First-principles data

When lead metastannate in #38 is calculated with SevenNet-0 (machine-learned potential) (remark: without LO-TO splitting), the highest zone-center phonon frequency is 608 cm-1.